DFT results

CdCsDySe$_3$ (Cmcm) by r²SCAN+rVV10 -> dn_avg/dP 33.12 10⁻³ per GPa, maximum stress-optic coefficient 16.81 per TPa, max. AOFM for longitudinal acoustic waves 61.90 10⁻¹⁵ s³/kg, maximum Brillouin figure of merit n⁷p²/(ρv) 551.8 10⁻⁹ m² s/kg
Cl$_3$Er (C2/m) by r²SCAN+rVV10 -> dn_avg/dP 48.74 10⁻³ per GPa, max. AOFM for longitudinal acoustic waves 50.47 10⁻¹⁵ s³/kg, maximum Brillouin figure of merit n⁷p²/(ρv) 339.1 10⁻⁹ m² s/kg
S$_4$SiSn$_2$ (P2$_1$/c) by r²SCAN+rVV10 -> dn_avg/dP 151.27 10⁻³ per GPa, maximum stress-optic coefficient 51.9 per TPa, max. AOFM for longitudinal acoustic waves 492.58 10⁻¹⁵ s³/kg, maximum Brillouin figure of merit n⁷p²/(ρv) 9751.6 10⁻⁹ m² s/kg
ZnCN2 (I-4m2) by r²SCAN+rVV10 -> dn_avg/dP 4.85 10⁻³ per GPa, maximum stress-optic coefficient 64.8 per TPa, max. AOFM for longitudinal acoustic waves 3.15 10⁻¹⁵ s³/kg, maximum Brillouin figure of merit n⁷p²/(ρv) 237.5 10⁻⁹ m² s/kg
GeMgP$_2$ (I$\bar{4}$2d) by r²SCAN+rVV10 -> dn_avg/dP -7.01 10⁻³ per GPa, maximum stress-optic coefficient 32.7 per TPa, max. AOFM for longitudinal acoustic waves 15.33 10⁻¹⁵ s³/kg, maximum Brillouin figure of merit n⁷p²/(ρv) 70.2 10⁻⁹ m² s/kg
NaNbSiO5 (P21/c) by r²SCAN+rVV10 -> dn_avg/dP 4.80 10⁻³ per GPa, maximum stress-optic coefficient 10.31 per TPa, max. AOFM for longitudinal acoustic waves 18.23 10⁻¹⁵ s³/kg, maximum Brillouin figure of merit n⁷p²/(ρv) 516 10⁻⁹ m² s/kg
CdGeN$_2$ (Pna2$_1$) by r2SCAN -> dn_avg/dP -7.41 10⁻³ per GPa, maximum stress-optic coefficient 6.74 per TPa, max. AOFM for longitudinal acoustic waves 9.57 10⁻¹⁵ s³/kg, maximum Brillouin figure of merit n⁷p²/(ρv) 261.4 10⁻⁹ m² s/kg
Br$_4$Li$_2$Zn (Pnma) by r²SCAN+rVV10 -> dn_avg/dP 38.64 10⁻³ per GPa, maximum stress-optic coefficient 10.8 per TPa, max. AOFM for longitudinal acoustic waves 33.67 10⁻¹⁵ s³/kg, maximum Brillouin figure of merit n⁷p²/(ρv) 339.4 10⁻⁹ m² s/kg